- adsorbate-free (111) surface of CoSi₂ with Si/Co/Si as its top three atomic layers, I atom (bonded to Si, and to Si and Co of the surface; one of 2 alike) of intact adsorbed SiI4, adsorbate coverage of 0.91 per nm²: r2SCAN+rVV10 (remark: at best metastable, as a reacted form is lower) bond length I-Si 2.81 Å, bond length I-Si (to the surface) 2.72 Å, bond length I-Co (to the surface) 2.76 Å, height above the adsorbate-free surface's top heavy atom 2.1 Å